Compound; Space group; Functional; Remark; Energy of mixing from Ba2SrFeO6 and Ca2SrFeO6 in the I4/m structure [meV/atom]
tetragonal ordered Ba0.5Ca1.5SrFeO6; P-4; PET-OMat-S (machine-learned potential); doubtful: the cell and its end members may not have kept one structure; 23.01
Ba3CaSr2Fe2O12; P-4; GGA-PBEsol; doubtful: the cell and its end members may not have kept one structure; 16.73